Computed values

| formula | system | method | remark | average reaction energy per molecule [eV] | ΔE for re-adding the most weakly bound molecule to the layer [eV] |
|---|---|---|---|---|---|
| clean (110) facet of W | full inhibitor layer of (diethylamino)trimethylsilane (bound by SiMe3(NEt2) → SiC7H18N* + ½ H2), grafting density 2.0 molecules/nm², 1.48 nm² simulation cell | r²SCAN+rVV10 | this method missed its lab check on layers' densities and losses | -1.35 | -1.24 |